DFT results

## NaBiHf2O6 (sodium bismuth hafnium oxide) (C2/m, #12)
DFT-HSE06 results
density: 6.791 g/cm³
mean nearest-neighbour (NN) spacing: 2.046 Å
lattice parameter a: 11.21 Å
b-axis length: 5.711 Å
lattice parameter c: 5.674 Å
interaxial angle β in the conventional cell: 112.7 deg

## UZn2Ge2 (uranium zinc germanide) (I4/mmm, #139)
DFT-PBEsol results
density: 9.754 g/cm³
mean nearest-neighbour (NN) spacing: 2.630 Å
lattice parameter a: 3.886 Å
lattice parameter c: 11.59 Å
average distance from the Zn site to its 4 nearest neighbors: 2.540 Å